Computed values

HSE06 on r2SCAN geometries run on low-density a-InGaZnO4 (ρ = 5.24 g/cm³), Ga atom (bonded to 4 O; 3.85 Å from the defect) at an O vacancy (charge 0; the missing O was bonded to 2 Ga and 1 Zn; nearest metals Ga at 1.6 Å, Ga at 1.7 Å, Zn at 2.6 Å, Ga at 3.3 Å and Zn at 3.5 Å) (remark: such values missed their lab check; a learned potential made the glass) finished: quadrupole coupling C_Q of ⁷¹Ga = 14.2 MHz